According to r2SCAN, Ag solute at the (10-12)[1-210] symmetrical tilt grain boundary in hcp Ru (substituting on the most compressed Ru site, one solute atom per 0.69 nm²) (remark: this method missed its lab check) has a segregation energy relative to a substitutional site in bulk Ru (negative = favorable segregation) of 0.00 eV.